| Crystal | Space group | measured | Theory | Result |
|---|---|---|---|---|
| indium monoselenide | C2/m | InSe (phase not stated): density 5.55 g/cm³ | r2SCAN+rVV10 | mass per unit volume 5.52 g cm⁻³; energy relative to competing phases 27 meV atom⁻¹; cohesive energy of the solid 3.30 eV per atom |
| L21 Rh2CuSn | - | - | DFT (r2SCAN) | mass per unit volume 11.05 g cm⁻³; energy relative to competing phases -87 meV atom⁻¹; cohesive energy of the solid 4.85 eV per atom; N(E_F) 0.39 per eV per atom |
| yttrium oxysulfate | C2/c | - | DFT (r2SCAN) | mass per unit volume 4.79 g cm⁻³; energy relative to competing phases -56 meV atom⁻¹; cohesive energy of the solid 6.09 eV per atom |
| lanthanum diarsenide | P1 | LaAs2 (high-temperature LaAs2 type (above 750 C), C2/c): density 6.389 g/cm³ (B2/b setting, gamma = 135.16 deg, X-ray diffraction) | r2SCAN+rVV10 | mass per unit volume 6.35 g cm⁻³; energy relative to competing phases 6 meV atom⁻¹; cohesive energy of the solid 4.70 eV per atom |
| 1T-tantalum carbosulfide | P-3m1 | - | r2SCAN+rVV10 | mass per unit volume 9.08 g cm⁻³; cohesive energy of the solid 7.19 eV per atom; N(E_F) 0.26 per eV per atom |
| Th2VN3 | Immm | - | r2SCAN+rVV10 | mass per unit volume 10.50 g cm⁻³; energy relative to competing phases -60 meV atom⁻¹; cohesive energy of the solid 7.09 eV per atom; N(E_F) 0.19 per eV per atom |
| BaVO2(PO4) | C2 | - | DFT (r2SCAN) | mass per unit volume 4.11 g cm⁻³; energy relative to competing phases 51 meV atom⁻¹; cohesive energy of the solid 5.79 eV per atom |
| K2MgPd2 | P-1 | - | DFT (r2SCAN) | mass per unit volume 2.61 g cm⁻³; energy relative to competing phases 76 meV atom⁻¹; cohesive energy of the solid 2.60 eV per atom; N(E_F) 0.48 per eV per atom |